wurtzite GaN in P63mc, Ca on Ga's site next to Fe on Ga's site, charge +1, spin 5/2, about Cs symmetry, nucleus: Ga with 4 N at 1.93 to 1.96 Å, 3.21 Å from the atom with the most spin, mean of 2 alike; HSE06 (remark: the ground state is unsure; the isotropic part lacks core polarization); smallest-magnitude principal value of the ⁶⁹Ga hyperfine tensor: 6.49 MHz; middle principal value of A(⁶⁹Ga) by magnitude: 7.23 MHz; principal value of A(⁶⁹Ga) with the greatest magnitude: 10.4 MHz